the gas-phase dissociative ionization e⁻ + GeF3 → GeF2⁺ + F + 2 e⁻ / PBE0-D3(BJ)//ωB97X-D3(BJ) (remark: not checked against measurements) / thermochemical threshold energy at 0 K 14.27 eV